- Zr4Co2In4Ga intermetallic (P2/m, monoclinic): DFT-r2SCAN maximum local spin magnetic moment μ_spin within a sphere 1.07 Bohr magnetons
- vanadium indium carbide V3InC (Cmcm, orthorhombic): DFT-r2SCAN maximum local spin magnetic moment μ_spin within a sphere 0.68 Bohr magnetons
- palladium neptunium iodide PdNpI6 (C2/m, monoclinic): r2SCAN+rVV10 maximum local spin magnetic moment μ_spin within a sphere 3.19 Bohr magnetons
- La3Fe2Sn4 intermetallic (C2/m, monoclinic): DFT-r2SCAN maximum local spin magnetic moment μ_spin within a sphere 2.85 Bohr magnetons
- BiVO(PO4) (P-1, triclinic): r2SCAN+U maximum local spin magnetic moment μ_spin within a sphere 2.25 Bohr magnetons
- vanadium sulfide V3S2 (I4/mmm, tetragonal): r2SCAN+rVV10 maximum local spin magnetic moment μ_spin within a sphere 1.29 Bohr magnetons
- gadolinium aluminum oxide GdAlO3 (Imma, orthorhombic): DFT-r2SCAN maximum local spin magnetic moment μ_spin within a sphere 6.86 Bohr magnetons; vs measured: GdAlO3 (Pnma): ordered moment 6.1 μB (for Gd, below 0.83 of the Néel temperature, neutron diffraction)
- Bi2MnGeS6 (R3): DFT-r2SCAN maximum local spin magnetic moment μ_spin within a sphere 4.16 Bohr magnetons